A Ga atom (bonded to 4 O at 1.85 to 1.90 Å) (the higher in coupling of 2 such) in amorphous 2:2:1 indium-gallium-zinc oxide (non-defective cell, melt-quench realization 7) was studied in r²SCAN with semicore states (remark: such values missed their lab check; a learned potential made the glass), where its quadrupole coupling C_Q of ⁷¹Ga equals 14.3 MHz. Within LAK on r²SCAN geometries, a Ga atom (bonded to 4 O at 1.82 to 1.88 Å) in amorphous In-Ga oxide (In:Ga = 1:1) (defect-free, quenched sample 1) (remark: such values missed their lab check; a learned potential made the glass) is found to have a quadrupole coupling C_Q of ⁷¹Ga of 11.7 MHz. Within r2SCAN meta-GGA, a Ga atom (bonded to 4 O; 3.01 Å from the defect) at interstitial H (charge -1; as H on metal; nearest metals Ga at 1.5 Å, Ga at 3.0 Å, In at 3.0 Å, Ga at 3.1 Å and Ga at 3.2 Å) in non-crystalline In-Ga oxide of metal composition In:Ga = 3:1 (remark: such values missed their lab check; a learned potential made the glass; usually not the lowest form at this charge) is found to have a quadrupole coupling C_Q of ⁷¹Ga of 22.8 MHz and a field-gradient asymmetry η of 0.54. A Ga atom (bonded to 5 O at 1.87 to 2.05 Å) in a-InGaZnO4 at a low density of 5.24 g/cm³ (non-defective cell, melt-quench realization 6) was studied in r²SCAN with semicore states (remark: such values missed their lab check; a learned potential made the glass), where its quadrupole coupling C_Q of ⁷¹Ga equals -9.1 MHz.